1. MnGe3SSe3 (#160): SevenNet-0 (machine-learned potential) (remark: doubtful: it relaxed to a cell whose proportions differ from the given one's by over 8%) volume 23 Å³ per atom